{"compound": "low-density a-InGaZnO4 model with ρ = 5.53 g·cm⁻³", "system": "O atom (bonded to 1 Ga and 2 Zn at 1.85 to 1.97 Å), defect-free quenched configuration #3", "method": "LAK on r2SCAN geometries", "remark": "such values missed their lab check; a learned potential made the glass", "quadrupole coupling C_Q of ¹⁷O [MHz]": 4.57}